First-principles data

Q: What does LAK on r2SCAN geometries give for an O atom (bonded to 3 Ga at 1.80 to 2.05 Å) in gallium zinc oxide (amorphous, 5 Ga per 1 Zn) (quenched structure 8, no defects) (remark: such values missed their lab check; a learned potential made the glass)?
A: The ¹⁷O quadrupole coupling constant (C_Q) is -4.07 MHz.